Calculated properties

Task: estimate the PET-OMAD-S (machine-learned potential) result for a (110)-oriented surface of Ti2MoCu (Fm-3m) (4.3 Å film).
Answer: surface energy 2.03 J/m²

Q: What does TM give for a (11-20)-oriented surface of Ti4C2GeSn (P-6m2) (7.8 Å film)?
A: The work function is 3.67 eV.

Q: What does r2SCAN give for Ti3RhCo2Ir6 (P2/m)?
A: The bulk modulus is 292 GPa.

Task: estimate the PET-OMat-S (machine-learned potential) result for Co2AlSi (P21).
Answer: energy of mixing from CoSi and CoAl in the P213 structure -40.66 meV/atom

Task: estimate the HSE06 result for the (010) surface of YInSe3 (P21/m) (4.1 Å film).
Answer: ionization energy 6.34 eV

Task: estimate the PET-MAD-S 1.6 (machine-learned potential) result for BaRuIrAs2 (I-4m2) (remark: without LO-TO splitting).
Answer: highest zone-center phonon 247 cm⁻¹

Task: estimate the EV93 result for neutral interstitial N (N_i) in H2HgNCl (Pmma) (40-atom cell).
Answer: net spin moment of the cell 1 μB and largest spin moment on one atom 0.323 μB

Task: estimate the HSE03 result for a (100)-oriented surface of Ca2CuFeO3Se (P4/nmm) (5.7 Å film).
Answer: magnetic moment 0.62 μB per atom